DFT results

Crystal; System; Theory; Remark; log10(kd/s⁻¹) for desorption at 200 °C; log10(kd/s⁻¹) for desorption at 300 °C; log10(kd/s⁻¹) for desorption at 400 °C
C2H2/Rh(111) adsorption system; -; detailed balance with unit sticking on RPBE//rev-vdW-DF2; the same calculation in rev-vdW-DF2 missed its lab check on binding energies; -5.0; -1.2; 1.5
Al-terminated θ-CuAl2(001) with adsorbed cyclo[CH2CH2CH2CH2CH2CH2CH2CH2]; -; detailed balance with unit sticking on rev-vdW-DF2; this method missed its lab check on binding energies; 11.0; 11.9; 12.4
adsorbed SiI4 on Ni/Si-terminated NiSi(111); -; detailed balance with unit sticking on rev-vdW-DF2; "this method missed its lab check on binding energies; some starts fell apart, so it may be short-lived"; 9.1; 10.4; 11.3
adsorbed ScI3 on Al/Sc-terminated Al3Sc(111); -; detailed balance with unit sticking on RPBE//rev-vdW-DF2; the same calculation in rev-vdW-DF2 missed its lab check on binding energies; -4.9; -1.0; 1.7
CH3C(CH2)CH3 on the Si-terminated (110) surface of Mo3Si; -; detailed balance with unit sticking on rev-vdW-DF2; this method missed its lab check on binding energies; 10.5; 11.4; 12.0
SiO/Ru(10-11) adsorption system; -; detailed balance with unit sticking on RPBE//rev-vdW-DF2; the same calculation in rev-vdW-DF2 missed its lab check on binding energies; -12.1; -7.1; -3.6
Mo(CO)6/Mo(111) adsorption system; -; detailed balance with unit sticking on rev-vdW-DF2; this method missed its lab check on binding energies; -27.4; -19.1; -13.3
SiH3N(C(CH3)(NCH(CH3)2))(CH(CH3)2)(ads) on Co(0001); -; detailed balance with unit sticking on r²SCAN+rVV10//rev-vdW-DF2; "the same calculation in rev-vdW-DF2 missed its lab check on binding energies; some starts fell apart, so it may be short-lived"; 10.5; 11.7; 12.5
SiCl3I adsorbed on Si-terminated PtSi(011) (axes b < a < c); -; detailed balance with unit sticking on r²SCAN+rVV10//rev-vdW-DF2; the same calculation in rev-vdW-DF2 missed its lab check on binding energies; 11.7; 12.4; 13.0
Zn(C2H5)(acac) adsorbed on the Ni(111) surface; acac: acetylacetonate; detailed balance with unit sticking on optB88-vdW//rev-vdW-DF2; "the same calculation in rev-vdW-DF2 missed its lab check on binding energies; some starts fell apart, so it may be short-lived"; -1.7; 1.9; 4.5
CH2NCCH adsorbed on Al/Co-terminated CoAl(110); -; detailed balance with unit sticking on optB88-vdW//rev-vdW-DF2; the same calculation in rev-vdW-DF2 missed its lab check on binding energies; -14.8; -8.9; -4.8
WCl5/W(110) adsorption system; -; detailed balance with unit sticking on RPBE//rev-vdW-DF2; "the same calculation in rev-vdW-DF2 missed its lab check on binding energies; some starts fell apart, so it may be short-lived"; -19.3; -12.8; -8.3
NHNH adsorbed on Mo/N-terminated β-Mo2N(001); -; detailed balance with unit sticking on optB88-vdW//rev-vdW-DF2; the same calculation in rev-vdW-DF2 missed its lab check on binding energies; -19.6; -13.2; -8.6
RhCp(CO)2 adsorbed on Si-terminated MnP-type RhSi(011) (axes b < a < c); -; detailed balance with unit sticking on optB88-vdW//rev-vdW-DF2; "the same calculation in rev-vdW-DF2 missed its lab check on binding energies; some starts fell apart, so it may be short-lived"; -2.5; 1.1; 3.6
adsorbed cyclo[CH(SiH3)CHCHCHCH] on the Ru/Si-terminated CsCl-type RuSi(110) surface; -; detailed balance with unit sticking on r²SCAN+rVV10//rev-vdW-DF2; the same calculation in rev-vdW-DF2 missed its lab check on binding energies; -9.1; -4.1; -0.6
RuH2(PF3)4 on the Al-terminated (100) surface of RuAl; -; detailed balance with unit sticking on rev-vdW-DF2; "this method missed its lab check on binding energies; some starts fell apart, so it may be short-lived"; 11.5; 12.5; 13.3
adsorbed CH3 on Si/Ti-terminated Ti5Si3(0001); -; detailed balance with unit sticking on optB88-vdW//rev-vdW-DF2; "the same calculation in rev-vdW-DF2 missed its lab check on binding energies; the program warned about an electronic state"; -15.3; -9.7; -5.7
SiBr3CH3 on tetragonal WSi2(112) with Si termination; -; detailed balance with unit sticking on optB88-vdW//rev-vdW-DF2; the same calculation in rev-vdW-DF2 missed its lab check on binding energies; 10.7; 11.7; 12.3
H2O on the Si-terminated IrSi(011) surface (axes b < a < c); -; detailed balance with unit sticking on optB88-vdW//rev-vdW-DF2; the same calculation in rev-vdW-DF2 missed its lab check on binding energies; 9.0; 10.1; 10.8
CH3C(CH2)CH3 on the Al-terminated (110) surface of Al3Ti; -; detailed balance with unit sticking on rev-vdW-DF2; this method missed its lab check on binding energies; 10.8; 11.6; 12.1
(CH3)3CNH2 adsorbed on N/Ti-terminated TiN(100); -; detailed balance with unit sticking on r²SCAN+rVV10//rev-vdW-DF2; the same calculation in rev-vdW-DF2 missed its lab check on binding energies; 5.1; 7.2; 8.6
SiCl2 adsorbed on Ni-terminated δ-Ni2Si(100) (axes b < a < c); -; detailed balance with unit sticking on rev-vdW-DF2; this method missed its lab check on binding energies; -10.8; -5.9; -2.6
CH3N(CH3)CCH adsorbed on Al/Ni-terminated NiAl(110); -; detailed balance with unit sticking on optB88-vdW//rev-vdW-DF2; the same calculation in rev-vdW-DF2 missed its lab check on binding energies; -6.8; -2.5; 0.5
NiCp2 adsorbed on Si-terminated NiSi2(111); -; detailed balance with unit sticking on optB88-vdW//rev-vdW-DF2; the same calculation in rev-vdW-DF2 missed its lab check on binding energies; 6.1; 8.2; 9.8
MoF3 adsorbed on Si-terminated hexagonal MoSi2(10-11); -; detailed balance with unit sticking on RPBE//rev-vdW-DF2; "the same calculation in rev-vdW-DF2 missed its lab check on binding energies; the surface itself rearranges; a bond is so stretched that an adsorbate may be little more than its pieces; some starts fell apart, so it may be short-lived"; -9.0; -4.4; -1.2
NH3/Cu(111) adsorption system; -; detailed balance with unit sticking on rev-vdW-DF2; this method missed its lab check on binding energies; 8.7; 9.7; 10.4
HfBr4 bound to the Si-terminated (210) face of HfSi (unit cell with b < c < a); -; detailed balance with unit sticking on RPBE//rev-vdW-DF2; the same calculation in rev-vdW-DF2 missed its lab check on binding energies; 6.6; 8.5; 9.8
CH3I adsorbed on (10-11)-oriented ε-TaN terminated by nitrogen atoms; -; detailed balance with unit sticking on RPBE//rev-vdW-DF2; the same calculation in rev-vdW-DF2 missed its lab check on binding energies; 7.7; 8.9; 9.8
atomic I adsorbate on the TaSi2(10-12) surface with Si termination; -; detailed balance with unit sticking on rev-vdW-DF2; "this method missed its lab check on binding energies; the surface itself rearranges"; -14.9; -9.8; -6.2
cyclo[CH2CH2CH2CHCH] adsorbed on Ir(211); -; detailed balance with unit sticking on r²SCAN+rVV10//rev-vdW-DF2; the same calculation in rev-vdW-DF2 missed its lab check on binding energies; -9.4; -4.7; -1.4
AlF adsorbed on Al/Rh-terminated RhAl(110); -; detailed balance with unit sticking on RPBE//rev-vdW-DF2; the same calculation in rev-vdW-DF2 missed its lab check on binding energies; -11.1; -6.5; -3.2
CH3CHNCH3 adsorbed on Al/Ir-terminated IrAl(110); -; detailed balance with unit sticking on rev-vdW-DF2; this method missed its lab check on binding energies; 3.8; 6.4; 8.2